[DFT-PBE] Al2GaN3 [Immm, no. 71]: electron effective mass m* = 0.37 m0
[DFT-r2SCAN] elpasolite Cs2F6NaY [Fm-3m, no. 225]: mean atomic volume = 18.3 Å³ per atom